Formula; Space group; System; Theory; Remark; Result
Mg6PtGa2; P-62m; (10-10) surface, 13.4 Å film; r²SCAN; doubtful; DOS within ~0.2 eV of E_F 0.334 states/eV per atom
magnesium selenate; Pnma; substitutional Br on the O site (site 3 of 3), 1/32 substitution; SevenNet-l3i5 (machine-learned potential); -; substitutional energy 2.20 eV
Ti2MnFe; Fm-3m; -; GGA-PBEsol; -; "DOS within ~0.2 eV of E_F 0.746 states/eV per atom; average electron speed at the Fermi level 3.760 10⁵ m/s; DOS spin polarization near E_F -26.71 %; maximum local spin moment 0.417 μB"
InAuLaSr; F-43m; substitutional Ba on the La site, 1/8 substitution; r²SCAN; -; substitutional energy 0.29 eV
Bi3La; I4/mmm; -; HSE; doubtful: it includes the strain energy of another functional's geometry; ΔE_f -0.60 eV atom⁻¹
BaMn2Ge2; I4/mmm; (101) surface, 11.5 Å film; r²SCAN; doubtful: it includes the strain energy of another functional's geometry; γ_surf 0.91 J m-2
Ga4InP4Sb; Imm2; (100) surface plane, 7.9-Å-thick slab; r²SCAN; -; ionization energy 5.33 eV
Ti2ZnSn; P4/mmm; Sb substituting for Sn, 1 in 8; SOGGA11; -; DOS within ~0.4 eV of E_F 0.860 states/eV per atom
V2Nb2Zr3HfN8; P1; -; SOGGA; -; volume 10.7 Å³ per atom
AlBN2; C222; substitutional C on the N site (next to 4 B), +3% biaxial strain in the (110) plane (cubic {100}), 1 in 16 substituted; GGA-PBEsol; -; "unit-cell edge length a 3.867 Å; cell parameter along the b axis 4.068 Å; cell length c 8.470 Å; average distance from the dopant site to its 4 nearest neighbors 1.689 Å; atomic volume change ΔΩ/Ω_0 0.627 %"
CuNbSe2; P63mc; -; BEEF-vdW; doubtful: it includes the strain energy of another functional's geometry; ΔE_f -0.54 eV atom⁻¹
GaCo4Se8; F-43m; (001) surface plane, 15.0-Å-thick slab; vdW-DF3-opt1; doubtful: it includes the strain energy of another functional's geometry; γ_surf 0.44 J m-2
Mo5NbTi; Fmm2; (100) surface plane, 7.9-Å-thick slab; HISS; doubtful: it includes the strain energy of another functional's geometry; γ_surf 3.42 J m-2
Si5C3; P3m1; neutral Si-on-C antisite (site 2 of 3), supercell of 32 atoms, under silicon-rich conditions; r2SCAN+rVV10; doubtful: it includes the strain energy of another functional's geometry; energy of formation 2.24 eV
ScPt7; Fm-3m; -; r²SCAN; -; DOS within ~0.4 eV of E_F 0.903 states/eV per atom
Ni14MnV; P4/mmm; neutral vanadium-on-Ni antisite (site 5 of 5), 32-atom host supercell; r²SCAN; doubtful; "average nearest-neighbor outward relaxation at the defect site 0.009 Å; largest displacement of a host atom 0.089 Å"